Computed values

crystal	case	theory	remark	result
a bilayer of ZrSSe (S-Zr-Se from the bottom) on PtSe2 midway between AbC AcB and AbC BaC stacking	sites lettered from the bottom, anions in capitals, strained to a common lattice	rev-vdW-DF2	not checked against measurements	electrostatic potential step (vacuum above minus below) -24.5 mV
bilayer of GaSe-type Ga2SSe (Se-Ga-Ga-S from the bottom) on SnS2 in AbC BaaB stacking	stacking sequence read from the bottom up, capital letters denote anions, lattice-matched by strain	optB86b-vdW	not checked against measurements	electrostatic potential step (vacuum above minus below) -206.5 mV; interlayer shear mode of rigid layers 15.4 cm-1; interlayer breathing mode of rigid layers 29.0 cm-1